| compound | space group | theory | result |
|---|---|---|---|
| PbIn2S4 | Cmcm | r²SCAN | total magnetic moment per atom 0.00 μB/atom |
| orthorhombic ScGa2N3 | No. 36 | r²SCAN | formation energy per atom -1.03 eV per atom |